Simulation summary

C8H12 [C2/c], under 2 GPa
functional: HSE06+D3(BJ)
remark: doubtful
average electron effective mass: 1.21 m_e

Cs2SiS3 [C2/m], under uniaxial strain of +2% in the [100] direction
functional: EV93
average electron effective mass: 1.49 m_e